* TiHfCN (P4/mmm), -0.8% (100) biaxial strain: GGA-PBE volume 11.1 Å³ per atom
* In2AlAs2Sb (Imm2), +2.4% (010) biaxial strain: GGA-PBEsol longest distance from Sb to its first shell of neighbours 2.810 Å, strain normal to the (010) plane -1.547 %
* Sn3SSe2 (Immm): GGA-PBEsol volume 25.4 Å³ per atom
* Hf3Zr3Ti2O16 (C2), +0.5% (010) biaxial strain: GGA-PBE longest distance from Ti to its first shell of neighbours 1.916 Å, strain normal to the (010) plane -0.358 %